Compound	System	Theory	Remark	Shift of the onset of the O K-edge absorption (relative to the same atom without the defect) [eV]	Shift of the centroid of the O K-edge absorption (relative to the same atom without the defect) [eV]
amorphous In-Ga-Zn-O (In:Ga:Zn = 2:1:3)	O atom (of a hydroxyl; neighbours Ga at 2.00 Å (which has 5 O), Zn at 2.04 Å (4 O), In at 2.35 Å (6 O); H at 0.974 Å; 0.97 Å from the defect) at interstitial H (charge +1; as a hydroxyl; nearest metals Ga at 2.4 Å, In at 2.5 Å, Zn at 2.6 Å, Zn at 2.7 Å and In at 3.2 Å)	r²SCAN with a full core hole	such values missed their lab check; a learned potential made the glass; includes a lasting rearrangement of the glass	1.50	0.96
amorphous In-Ga-Zn-O (In:Ga:Zn = 3:1:2)	O atom (neighbours Ga at 1.90 Å (which has 4 O), Zn at 1.98 Å (4 O), In at 2.13 Å (5 O); 1.72 Å from the defect) at an O vacancy (charge +2; the missing O was bonded to 3 In and 1 Ga; nearest metals Ga at 2.2 Å, In at 2.3 Å, In at 2.4 Å, In at 2.5 Å and Zn at 3.2 Å)	LAK with a full core hole on r²SCAN geometries	such values missed their lab check; a learned potential made the glass	-0.05	-0.90
amorphous In-Ga-O with In:Ga = 1:2	O atom (neighbours Ga at 1.87 Å (which has 4 O), In at 2.11 Å (5 O), In at 2.19 Å (6 O); 2.53 Å from the defect) at an O vacancy (charge +2; the missing O was bonded to 3 Ga; nearest metals Ga at 1.9 Å, Ga at 2.2 Å, Ga at 2.6 Å, In at 2.8 Å and Ga at 3.1 Å)	LAK with a full core hole on r²SCAN geometries	such values missed their lab check; a learned potential made the glass; includes a lasting rearrangement of the glass	-0.03	-0.32
amorphous In-Ga-Zn-O (In:Ga:Zn = 4:1:1)	O atom (neighbours In at 2.09 Å (which has 5 O), In at 2.10 Å (5 O), In at 2.13 Å (5 O), In at 2.26 Å (5 O); 2.72 Å from the defect) at an O vacancy (charge 0; the missing O was bonded to 3 In and 2 Zn; nearest metals In at 1.5 Å, In at 2.3 Å, In at 2.4 Å, Zn at 2.4 Å and Zn at 2.5 Å)	r²SCAN with a full core hole	such values missed their lab check; a learned potential made the glass	-0.23	-0.01
amorphous In-Ga-Zn oxide (In:Ga:Zn = 1:1:2)	O atom (of a hydroxyl; neighbours Ga at 2.07 Å (which has 5 O), In at 2.12 Å (4 O); H at 0.979 Å; 0.98 Å from the defect) at interstitial H (charge +1; as a hydroxyl; nearest metals Ga at 2.5 Å, In at 2.6 Å, In at 2.7 Å, Ga at 2.9 Å and Zn at 3.0 Å)	LAK with a full core hole on r²SCAN geometries	such values missed their lab check; a learned potential made the glass	2.12	0.56